First-principles data

When La–Ge co-doped polar o-phase HfO2 (Pca2_1) with La on 12.5% and Ge on 6.25% of cation sites, compensated by vacancies on 3.12% of O sites (cell and ions relaxed to zero stress, single Hf26La4Ge2O62 SQS cell) is calculated with HSE (remark: the polar phase is strongly distorted), the mean static permittivity (at fixed strain) is 24.3, the static permittivity along the long axis a (at fixed strain) is 19.2, the static permittivity along b (at fixed strain) is 25.6 and the static permittivity along the polar axis c (at fixed strain) is 28.1.
We ran scalar-relativistic r2SCAN on a two-atom system of uncharged N and Au in free space (most stable electronic state found, plus sign indicates excess positive charge on the Au side) and found that its dipole moment (0.5 Å apart) is -1.01 D, its dipole moment (0.6 Å apart) is -3.38 D, its dipole moment (0.7 Å apart) is -2.67 D, its dipole moment (0.8 Å apart) is -2.39 D, its dipole moment (0.9 Å apart) is -2.03 D and its dipole moment (1 Å apart) is -1.45 D.
We ran B2GP-PLYP-D3(BJ)//ωB97X-D3(BJ) on the gas-phase dissociative electron attachment e⁻ + SiMe3(iPr) → SiMe2(iPr)⁻ + CH3 (remark: not checked against measurements) and found that its thermochemical threshold energy at 0 K is 2.95 eV.
We ran r²SCAN on an O atom (neighbours Ga at 1.90 Å (which has 3 O), Ga at 1.92 Å (5 O), Zn at 2.04 Å (4 O); 3.08 Å from the defect) at an O vacancy holding one H (charge 0; as H on metal; the missing O was bonded to 2 Ga and 1 Zn; nearest metals Ga at 1.6 Å, Ga at 1.9 Å, Zn at 2.2 Å, Ga at 3.2 Å and Ga at 3.3 Å) in amorphous oxide with a metal composition of In:Ga:Zn = 1:3:2 (remark: a learned potential made the glass; this form is never the stable one in HSE06) and found that its net s spin on the atom (in its PAW sphere) is 0.006 electrons and its net p spin on the atom (in its PAW sphere) is 0.082 electrons.
We ran RPBE on rescaled PBEsol geometries on the [011]-oriented step edge on the (100) face of Rh [Fm-3m, no. 225] (unreconstructed, monatomic step, from vicinal (5 -1 1), terrace width 6.7 Å) (remark: the same calculation in r2SCAN+rVV10 missed its lab check) and found that its step formation energy per period is 163 meV and its step formation energy per length is 59.9 meV/Å.
When an O atom (bonded to 1 Ga and 3 Zn; 3.74 Å from the defect) at interstitial H (charge +1; as a hydroxyl; nearest metals Zn at 2.5 Å, Zn at 2.6 Å, In at 2.7 Å, In at 2.8 Å and Ga at 2.9 Å) in amorphous oxide with a metal composition of In:Ga:Zn = 1:1:2 is calculated with LAK on r2SCAN geometries (remark: such values missed their lab check; a learned potential made the glass; includes a lasting rearrangement of the glass), the quadrupole coupling C_Q of ¹⁷O is -2.53 MHz.
We ran rev-vdW-DF2 on F* on Al/Ni-terminated NiAl(110) (7 F adatoms per cell (10.0 nm⁻²), the most weakly bound one in its preferred site while the rest remain adsorbed) (remark: metastable, as a structure with a displaced host atom lies lower) and found that its largest displacement of a host atom (in the cell, from all its F atoms together) is 1.18 Å and its strain energy of the host lattice (in the cell, from all its F atoms together) is 4.08 eV.
When the elementary step CH2CHCH2* → CH2CCH2* + H* on the Si-terminated (011) surface of IrSi (axes b < a < c) is calculated with optB88-vdW//rev-vdW-DF2 (remark: not checked against measurements), the reaction energy (each species adsorbed separately) is 0.73 eV.
When Ge incorporated on the Zr sublattice neighboring a native O interstitial (Ge_Zr–O_i) in baddeleyite (ZrO2) (charge 0, on the O site with 4 Zr at 2.15 to 2.27 Å, atom: Zr with 8 O at 2.03 to 2.66 Å, 2.7 Å from the defect) is calculated with r2SCAN ΔSCF (remark: such values missed their lab check, which had only other elements), the core-level Zr 3d binding-energy shift (relative to the perfect crystal) is -0.15 eV, the initial-state part of the Zr 3d shift (relative to the perfect crystal) is -0.15 eV and the final-state (screening) part of the Zr 3d shift (relative to the perfect crystal) is 0.00 eV.
When a Zn atom (neighbours O at 1.89, 1.94 and 1.97 Å; nearest metal Zn at 3.00 Å; 2.28 Å from the defect) at an O vacancy (charge +1; the missing O was bonded to 1 In and 3 Zn; nearest metals Zn at 2.0 Å, In at 2.0 Å, Zn at 2.3 Å, Zn at 2.4 Å and Zn at 3.6 Å) in amorphous In-Zn-O with In:Zn = 1:5 is calculated with LAK on r2SCAN geometries (remark: not checked against measurements; a learned potential made the glass; the isotropic part lacks core polarization; this form is never the stable one in HSE06), the isotropic ⁶⁷Zn hyperfine coupling is 14.6 MHz, the principal ⁶⁷Zn hyperfine value (smallest in size) is 11.2 MHz, the principal ⁶⁷Zn hyperfine value (middle in size) is 12.2 MHz and the principal ⁶⁷Zn hyperfine value (largest in size) is 20.3 MHz.
When the reaction C5H14NSi* + H2 → SiMe3(NMe2) + H* at a full inhibitor layer of (dimethylamino)trimethylsilane (bound by SiMe3(NMe2) → SiC5H14N* + ½ H2; 1.8 per nm²) on clean Pt(111) (in-plane cell area 1.67 nm², pressure of the gas 10 Pa) is calculated with transition-state theory on optB88-vdW//r2SCAN+rVV10 (remark: r2SCAN+rVV10 missed its lab check on layers' densities and losses; the loss may only thin the layer), the log10 of the net rate per site in s⁻¹, ignoring competing reactions (150 °C) is -1.3, the log10 of the net rate per site in s⁻¹, ignoring competing reactions (250 °C) is -0.3, the log10 of the net rate per site in s⁻¹, ignoring competing reactions (350 °C) is 0.3 and the log10 of the net rate per site in s⁻¹, ignoring competing reactions (450 °C) is 0.8.
When a two-atom system of uncharged Pt and Au in free space (lowest state found, φ defined by V(r) = (Z_1Z_2e²/4πε_0r)φ(r)) is calculated with scalar-relativistic r2SCAN (remark: not checked against measurements), the screening function (0.45 Å apart) is 0.0409, the screening function (0.5 Å apart) is 0.0315, the screening function (0.6 Å apart) is 0.0195, the screening function (0.7 Å apart) is 0.0127, the screening function (0.8 Å apart) is 0.00843 and the screening function (0.9 Å apart) is 0.00568.
When Os incorporated on the Al sublattice (OsAl) in alpha-Al2O3 (net magnetization 2 μB (q = +3), 3 μB (q = +2)) is calculated with r²SCAN (remark: one charge would lose its carrier to a band; from an extrapolated curve; such values missed their lab check), the relaxation energy (charge +3, from the geometry of charge +2) is 0.83 eV and the Huang Rhys factor (charge +3, from the geometry of charge +2) is 11.
We ran B2GP-PLYP-D3(BJ)//ωB97X-D3(BJ) on gaseous Co(CO) (name: carbonylcobalt) (remark: this method's mean absolute error is over its lab check's limit) and found that its adiabatic ionization energy is 6.65 eV.
When an isolated pair of neutral Ar and Cr atoms (lowest electronic state found, head-on collision, by centre-of-mass energy) is calculated with scalar-relativistic PBE0 (remark: not checked against measurements), the distance of closest approach (at 1 eV) is 2.177 Å, the distance of closest approach (at 3 eV) is 1.867 Å, the distance of closest approach (at 10 eV) is 1.536 Å, the distance of closest approach (at 30 eV) is 1.242 Å, the distance of closest approach (at 100 eV) is 0.932 Å and the distance of closest approach (at 300 eV) is 0.705 Å.
We ran ωB97M-V//ωB97X-D3(BJ) on gaseous AlH(SiMe3) (name: hydrido(trimethylsilyl)aluminium) (remark: not checked against measurements) and found that its vertical ionization energy is 6.65 eV, its adiabatic ionization energy is 5.87 eV, its vertical electron affinity is 0.76 eV, its adiabatic electron affinity is 1.29 eV and its anion vertical detachment energy is 1.65 eV.